Simulation summary

Within MACE-MPA-0+D3(BJ) (machine-learned potential), rhombohedral CsS₂Y [R3̄m, no. 166] is found to have a volume of 28.4 Å³/atom. Within hybrid DFT (HSE06), rhombohedral ordered Cd₀.₂Zn₀.₈Se₀.₂Te₀.₈ [R3m, no. 160] (+2.4% biaxial strain parallel to (101̄0)) is found to have a volume of 29.9 Å³/atom.